First-principles data

(101)-oriented alpha-cristobalite SiO2 with a silanol number of 4.9 OH/nm2 (all single silanols), reaction O-SiI3* + NH3 → O-SiI2(NH2)* + HI (co-reactant's ligand exchange; following O-H* + SiI4 → O-SiI3* + HI; the grafted Si is bonded to one O of the surface), 1.63 nm² supercell; HSE06-D3(BJ)//r²SCAN+rVV10; calculated gap of the thin slab with its surface states (before the step) 4.74 eV; highest occupied level of the slab (before the step, relative to vacuum) -7.37 eV; lowest unoccupied level of the slab (before the step, relative to vacuum) -2.63 eV; calculated gap of the thin slab with its surface states (after the step, with any gaseous product gone) 5.55 eV; highest occupied level of the slab (after the step, with any gaseous product gone, relative to vacuum) -7.36 eV; lowest unoccupied level of the slab (after the step, with any gaseous product gone, relative to vacuum) -1.82 eV